Calculated properties

Compound, Theory, Energy relative to the starting structure [eV]
"Si: the Si(001) surface with 1 As, 2 B and 1 H added, structure 241321", r²SCAN, -4.78